First-principles data

tetragonal TiRu2RhAl2 intermetallic (#99) by AM05 => density of states N(E) averaged over approximately E_F ± 0.4 eV 0.408 states/eV per atom
triclinic La6AsP2Te3 (#2) by HSE06 => density of states N(E) averaged over approximately E_F ± 0.4 eV 0.342 states/eV per atom